Computed values

HSE predicts that Na$_2$SnTeO$_6$ [P2$_1$/c] has a calculated smallest valence-to-conduction band separation at the same k-point of 3.00 eV, a calculated SOC-corrected band gap of 3.00 eV and a calculated smallest same-k valence-to-conduction gap with SOC of 3.00 eV.

HSE gives Ca$_2$AlVO$_6$ [C2/m] a calculated smallest valence-to-conduction band separation at the same k-point of 2.80 eV and a calculated SOC-corrected band gap of 2.80 eV.

HSE predicts that NaUVO$_5$ [C2/c] has a calculated smallest valence-to-conduction band separation at the same k-point of 2.26 eV.

HSE gives Ba$_2$LaAg$_5$S$_6$ [C2/m] a calculated smallest valence-to-conduction band separation at the same k-point of 2.43 eV and a calculated SOC-corrected band gap of 2.24 eV.

HSE predicts that Cs$_3$SrMg$_2$H$_9$ [P$\bar{3}$m1] has a calculated smallest valence-to-conduction band separation at the same k-point of 3.97 eV and a calculated SOC-corrected band gap of 3.91 eV.

HSE predicts that Cs2TaNiS4 [Fddd] has a calculated smallest valence-to-conduction band separation at the same k-point of 2.58 eV and a calculated SOC-corrected band gap of 2.58 eV.

HSE gives Na$_2$LiI$_2$Br [Cmc2$_1$] a calculated smallest valence-to-conduction band separation at the same k-point of 5.05 eV, a calculated SOC-corrected band gap of 4.71 eV and a calculated smallest same-k valence-to-conduction gap with SOC of 4.71 eV.

HSE gives (O$_2$)SnF$_5$ [C2] a calculated smallest valence-to-conduction band separation at the same k-point of 2.87 eV and a calculated SOC-corrected band gap of 2.86 eV.

HSE predicts that CsBeUN$_3$ [P2$_1$/m] has a calculated smallest valence-to-conduction band separation at the same k-point of 2.78 eV, a calculated SOC-corrected band gap of 2.47 eV and a calculated smallest same-k valence-to-conduction gap with SOC of 2.56 eV.

r2SCAN+rVV10 predicts that Rb$_3$SmY$_2$S$_6$ [C2/m] (remark: 4f levels left out) has a calculated smallest valence-to-conduction band separation at the same k-point of 2.95 eV.

HSE predicts that KCrBr$_2$F [P4/mmm] has a calculated smallest valence-to-conduction band separation at the same k-point of 2.76 eV.

r²SCAN gives Ac$_2$ZnSnO$_6$ [P2$_1$/c] a calculated smallest valence-to-conduction band separation at the same k-point of 3.28 eV and a calculated SOC-corrected band gap of 3.29 eV.

HSE gives Li$_3$CeBr$_6$ [C2] a calculated smallest valence-to-conduction band separation at the same k-point of 4.80 eV.

r2SCAN+U gives SrNiRu2O8 [C2/m] a calculated smallest valence-to-conduction band separation at the same k-point of 0.86 eV.

HSE predicts that La2NTe [Cccm] has a calculated smallest valence-to-conduction band separation at the same k-point of 0.63 eV.

HSE predicts that Rb3CeY2Te6 [C2/m] has a calculated smallest valence-to-conduction band separation at the same k-point of 2.65 eV.